| compound | space group | case | functional | remark | result |
|---|---|---|---|---|---|
| TaAs(10$\bar{1}$0) slab | P6$_3$/mmc, hexagonal | 14.4 Å thick | HLE17 | - | calculated band gap 0.0 eV |
| Zr$_4$N | Pm$\bar{3}$m, cubic | oxygen-for-nitrogen substitution, on 1 of 8 sublattice sites | GGA-PBEsol | - | density of states within about 0.4 eV of the Fermi level 0.837 states/eV per atom |
| ordered PbS$_{0.6}$Te$_{0.4}$(010) slab | R$\bar{3}$m, rhombohedral | 4.3 Å thick | GGA-PBEsol | - | calculated band gap 1.4 eV |
| BaHfS$_3$ | Cmcm, orthorhombic | neutral hafnium self-interstitial, supercell of 30 atoms | HSEsol+SOC | - | calculated widest gap near the Fermi level 1.086 eV; calculated gap between filled and empty levels 0.050 eV |
| NaCd$_4$As$_3$ | R$\bar{3}$m, rhombohedral | - | SOGGA | - | density of states within about 0.2 eV of the Fermi level 0.041 states/eV per atom |
| Sn$_5$BiSe$_6$ | C2/m, monoclinic | aluminum-for-tin substitution (site 3 of 3), on 1 of 20 sublattice sites | HSE06 | doubtful: it includes the strain energy of another functional's geometry | substitution energy -0.4 eV |
| HfFe$_4$Ge$_6$(001) slab | I$\bar{4}$2m, tetragonal | 4.3 Å thick | r²SCAN | - | largest spin moment on one atom 2.801 μB |
| SiC$_2$N$_4$ | Pn$\bar{3}$m, cubic | - | GGA-PBEsol | - | calculated band gap 4.2 eV |
| Ti$_2$Ni | I4/mcm, tetragonal | neutral nitrogen at an interstitial site, 24-atom host supercell, Ni-rich regime | PET-OMat-S (machine-learned potential) | doubtful: a label or description may not fit the structure that was computed | formation energy -2.1 eV |
| Pt$_2$Co$_3$Ni$_2$Al$_7$ | P2/m, monoclinic | - | TPSS | - | magnetic moment 0.2 μB/atom |
| Au$_2$ZnAt$_4$(101) slab | I$\bar{4}$2m, tetragonal | 17.1 Å thick | r²SCAN | doubtful: it includes the strain energy of another functional's geometry | surface energy 0.1 J/m2 |
| NbIr$_2$ | P$\bar{1}$, triclinic | - | GGA-PBEsol | - | volume 15 Å³/atom |
| AgCu$_2$Ga$_2$ | P4/mbm, tetragonal | - | GGA-PBEsol | - | density of states within about 0.4 eV of the Fermi level 0.210 states/eV per atom |
| AgTlI$_2$(100) slab | I4/mcm, tetragonal | 12.3 Å thick | r²SCAN | - | ionization potential 6.2 eV |
| Ca$_2$HgSn(110) slab | Fm$\bar{3}$m, cubic | 10.7 Å thick | HSE06 | - | calculated smallest direct gap 0.428 eV |
| Hf$_3$Si$_2$ | P4/mbm, tetragonal | tin-for-silicon substitution, on 1 of 12 sublattice sites | r2SCAN+D3(BJ)+SOC | - | density of states within about 0.4 eV of the Fermi level 0.622 states/eV per atom |